First-principles data

Formula	Case	Method	Average v_F [10⁵ m/s]	Maximum local spin moment [Bohr magnetons]	Strain-induced change in total energy [meV/atom]	Uniaxial normal stress (compression negative) [GPa]	measured
rock-salt EuO	under uniaxial strain of -0.5% in the [111] direction	LAK	1.370	6.475	0.253	-0.653	unstrained EuO (rock salt, Fm-3m): ordered moment = 6.9 μB (for Eu)